DFT results

r2SCAN run on Si2CGe (11-20) (space group P3m1), 5.2 Å film finished: D(E) averaged from about 0.2 eV below to about 0.2 eV above EF = 0.377 states/eV per atom
PET-OMAD-S+D3(BJ) (machine-learned potential) run on magnesium oxide (110), 22.5 Å film finished: γ_surf = 2.9 J m⁻² [experiment: MgO (Fm-3m): mean surface energy 1 J/m² (298 K)]